compound, symmetry, system, theory, remark, result
antipolar Pbca-HfO2 with 6.25% of the host cations replaced by erbium and 1.56% of the oxygen sites left vacant to compensate, -, "coherent with the (111) plane of the polar phase at +2% biaxial strain, in its own most stable orientation, one SQS supercell (Hf30Er2O63)", r2SCAN+rVV10, -, "Q_Bader(Er), mean 2.23 e; Q_Bader(Hf), mean 2.73 e; Q_Bader(O), mean -1.37 e"
amorphous In-Ga-Zn-O (In:Ga:Zn = 3:1:1), -, "O atom (bonded to 1 In and 2 Ga; 2.94 Å from the defect) at an O vacancy holding one H (charge +1; as H on metal; the missing O was bonded to 2 In, 1 Ga and 1 Zn; nearest metals Ga at 1.8 Å, Zn at 2.3 Å, In at 2.6 Å, In at 2.9 Å and In at 3.1 Å)", HSE06 on r2SCAN geometries, such values missed their lab check; a learned potential made the glass, ¹⁷O C_Q 5.28 MHz
low-cristobalite SiO2(101) (single-silanol coverage: 4.9 nm⁻²), -, "gain peak (mostly the O-H stretch of hydrogen-bonded OH bonded to Si; the higher in wavenumber of 2 such) in the infrared difference spectrum (after less before, reacting groups only, field normal to the surface, 20 cm-1 line width) of the step Hf-O-H* + InMe3 → Hf-O-InMe2* + CH4 (earlier: HfCl4 binds at O-H and loses Cl as HCl, then H2O replaces the grafted group's Cl with OH, releasing HCl (three times)), cell area 1.6 nm²", r2SCAN+rVV10, not checked against measurements; the product may have lower forms, "integrated absorption intensity A gained per cell, as for one IR line of equal height 180 km/mol"
Co at the Σ5 (310)[001] symmetric tilt grain boundary in fcc Ir, -, "substituting for Ir, 4.28 solute atoms per nm²", r2SCAN + Landauer transport, this method missed its lab check on pure metals' clean boundaries; the solute hardly binds there; the solute's site lies off the boundary plane; the functionals differ widely on the added resistance; what a magnetic solute adds depends strongly on the functional; may not be converged, added area-specific resistance vs. the undoped boundary 0.060 fΩ m²; specific resistance (resistance × area) 0.850 fΩ m²; average electron reflection coefficient 63.4 %; Landauer conductance per unit area 0.7467 ×10¹⁵ S/m²
"hydroxylated rutile SnO2(110), with 4.7 terminal OH and 4.7 bridging OH per nm²", -, "reaction OH* + EtOH → OEt* + H2O (surface group's replacement), 1.29 nm² cell", transition-state theory on rev-vdW-DF2//r2SCAN+rVV10, not checked against measurements; a lower path may exist; sensitive to the slab's thickness, log10 of the rate constant in s⁻¹ from the adsorbed state at 100 °C 1.5; log10 of the rate constant in s⁻¹ from the adsorbed state at 200 °C 3.9; log10 of the rate constant in s⁻¹ from the adsorbed state at 300 °C 5.5; log10 of the rate constant in s⁻¹ from the adsorbed state at 400 °C 6.7
second transition state in the aqueous cleavage of the Si-Si bond of SiH(OH)-SiH2 in the ring SiH(OH)(SiH2)5 (a cluster model of amorphous silicon) by HF2⁻, -, "3 further explicit waters, etchant at 1 mol/L, associative path; at this point: Si-Si breaks", B3LYP-D4/C-PCM, -, silicon–silicon separation along the bond to the leaving group 3.400 angstrom; imag. freq. (abs. value) 34 cm⁻¹
TaC, Fm-3m, "unsupported (100) film with a thickness of 0.89 nm, made, 4-monolayer film, J ∥ [001], 300 K", PBEsol on rescaled r2SCAN geometries, not checked against measurements, conductance per unit width in the ballistic limit (Fermi energy shifted by -0.2 eV) 9.82 G₀/nm; conductance per unit width in the ballistic limit (Fermi energy shifted by -0.1 eV) 10.2 G₀/nm; conductance per unit width in the ballistic limit (Fermi energy shifted by +0.1 eV) 10.8 G₀/nm; conductance per unit width in the ballistic limit (Fermi energy shifted by +0.2 eV) 11.1 G₀/nm
reaction Ti(N(CH3)2)Cl* → TiCl* + N(CH3)2* on Si/Ti-terminated C54-TiSi2(131) (axes a < b < c), -, -, harmonic transition-state theory on optB88-vdW//rev-vdW-DF2, the same calculation in rev-vdW-DF2 missed its lab check on barriers; the saddle has no imaginary mode on a rigid slab, "base-10 logarithm of the forward reaction rate constant in s⁻¹ at 200 °C -1.5; base-10 logarithm of the forward reaction rate constant in s⁻¹ at 300 °C 1.0; base-10 logarithm of the forward reaction rate constant in s⁻¹ at 400 °C 2.8; log10 k_b (s⁻¹ per site, unit coverages) at 300 °C 9.4"